Calculated properties

According to r2SCAN, a (100)-oriented Cs4B5C25 surface (Amm2, #38) has an adsorption energy of intact H2 (r²SCAN) of -0.13 eV. At the r2SCAN level, Th2PaP4 (I-42d) shows a theoretical E_gap of 0.0 eV.